3C-silicon carbide [F$\bar{4}$3m], Co at the Si position (Co$_\text{Si}$), 3C polytype, charge -2, spin 3/2, about Td symmetry, nucleus: Si with 4 C at 1.82 to 1.90 Å, 3.07 Å from the atom with the most spin, mean of 12 alike
functional: HSE06
Voronoi spin population of the atom: 0.014 electrons
net s-electron spin within the atom's projector augmented-wave sphere: 0.001 electrons
atomic p spin population ρ$_{p}$ (PAW sphere): 0.001 electrons
d contribution to the site's PAW-sphere spin magnetisation: 0.004 electrons

zinc-blende SiGe [F-43m], interstitial Co, an ordered alloy, charge 0, spin 3/2, about Td symmetry, nucleus: Si with 4 Ge at 2.41 to 2.44 Å and 1 Co at 2.44 Å, 2.44 Å from the atom with the most spin, mean of 4 alike
functional: HSE06
Voronoi spin population of the atom: 0.038 electrons
net s-electron spin within the atom's projector augmented-wave sphere: 0.004 electrons
atomic p spin population ρ$_{p}$ (PAW sphere): 0.014 electrons
d contribution to the site's PAW-sphere spin magnetisation: 0.001 electrons

m-hafnia, La–Cu complex (La$_\text{Hf}$–Cu$_\text{i}$), charge +1, spin 1/2, about C1 symmetry, nucleus: Cu with 4 O at 1.91 to 1.92 Å and 2 Hf at 2.56 Å, part of the defect and with the most spin
functional: HSE06
Voronoi spin population of the atom: 0.633 electrons
net s-electron spin within the atom's projector augmented-wave sphere: -0.001 electrons
atomic p spin population ρ$_{p}$ (PAW sphere): -0.006 electrons
d contribution to the site's PAW-sphere spin magnetisation: 0.655 electrons

zircon-type hafnium orthosilicate, Al–P complex (Al$_\text{Si}$–P$_\text{Si}$), charge -1, spin 1/2, about C1 symmetry, nucleus: Hf with 8 O at 2.10 to 2.27 Å, 3.49 Å from the atom with the most spin
functional: PBEsol on HSE06 geometries
remark: this charge is never the stable one
Voronoi spin population of the atom: 0.015 electrons

monoclinic zirconium dioxide [P2$_{1}$/c], Co at the Zr position (Co$_\text{Zr}$), charge -1, spin 2, about C1 symmetry, nucleus: Co with 5 O at 1.89 to 2.30 Å, part of the defect and with the most spin
functional: r2SCAN on HSE06 geometries
Voronoi spin population of the atom: 3.072 electrons

ordered Hf$_{0.5}$Zr$_{0.5}$O$_{2}$ [Pc], Al–F complex (Al$_\text{Zr}$–F$_\text{O}$), polar orthorhombic phase, Hf and Zr in alternate (001) planes, charge -1, spin 1/2, on the O site with 1 Hf and 2 Zr at a mean 2.11 Å, about C1 symmetry, nucleus: Zr with 6 O at 2.08 to 2.44 Å and 1 F at 2.47 Å, with the most spin
functional: DD-PBE0 on HSE06 geometries
Voronoi spin population of the atom: 0.443 electrons

zinc-blende InP [F-43m], O on P's site next to interstitial H, charge +1, spin 1/2, about C3v symmetry, nucleus: In with 1 O at 2.39 Å, 3 P at 2.52 to 2.55 Å and 1 H at 2.70 Å, 2.7 Å from the atom with the most spin, mean of 3 alike
functional: PBEsol on HSE06 geometries
remark: this charge is never the stable one
Voronoi spin population of the atom: 0.027 electrons

cubic yttria [Ia$\bar{3}$], Bi at the Y position (Bi$_\text{Y}$), charge -1, spin 1/2, on the Y site with 6 O at a mean 2.28 Å, about C3 symmetry, nucleus: Y with 6 O at 2.24 to 2.34 Å, 3.74 Å from the atom with the most spin, mean of 3 alike
functional: HSE06
remark: this charge is never the stable one
Voronoi spin population of the atom: 0.028 electrons
atomic p spin population ρ$_{p}$ (PAW sphere): 0.003 electrons
d contribution to the site's PAW-sphere spin magnetisation: 0.009 electrons
f-orbital spin population in the atom's PAW sphere: 0.002 electrons